Simulation summary

Cu2 Lu1 [Imma, no. 74] by r2SCAN+SOC + Boltzmann transport (remark: the same calculation in r2SCAN missed its lab check) -> λa at 295 K, electron mean free path from (ρλ)_a/ρph,a 6.25 nm, EMFP at 295 K, ∥ b (ρλ product / phonon-limited resistivity) 6.60 nm, λc at 295 K, electron mean free path from (ρλ)_c/ρph,c 5.61 nm, current-weighted average electronic mean free path in the a direction at 295 K 7.23 nm, current-weighted electron MFP along b at 295 K 7.63 nm, electron mean free path along [001], weighted by contribution to the current, at 295 K 6.29 nm